compound	symmetry	theory	result
FrK4F5	C2/m	r2SCAN meta-GGA	electron effective mass along [010] 0.41 m₀; electron m* at 8° relative to [101] 0.52 m₀; electron m* at 11° relative to [10$\bar{1}$] 0.54 m₀
Rb$_{3}$Re$_{2}$NCl$_{10}$	I4/mmm	r2SCAN+rVV10	average electron effective mass 3.00 m₀
AcRhSiN	P4/nmm	r2SCAN meta-GGA	E$_{form}$ -1.34 eV per atom
In5S7	C2/m	r2SCAN meta-GGA	free-carrier plasma frequency 2.20 eV; square root of the mean-square Fermi velocity 6.80 ×10⁵ m/s; product of electrical resistivity ρ and carrier mean free path λ 75.0 ×10⁻¹⁶ Ω m²; smallest principal plasma frequency 0.46 eV; ω$_{p}$,max 3.50 eV; best-axis ρλ 31.1 ×10⁻¹⁶ Ω m²